Q: What does RPBE//rev-vdW-DF2 give for the reaction SiICH3* → CH3* + SiI* on Si-terminated PtSi(011) (axes b < a < c)?
A: The activation energy from the adsorbed reactant is 1.12 eV.

Task: estimate the r2SCAN+rVV10//rev-vdW-DF2 result for the dissociation of adsorbed CH2C(OH)CHCO into adsorbed CH2C(O)CHCO and H on Rh(111) (remark: the same calculation in rev-vdW-DF2 missed its lab check; the slab's lower magnetic state isn't used).
Answer: activation energy from the adsorbed reactant 0.62 eV and ETS relative to the gas-phase reactant -2.96 eV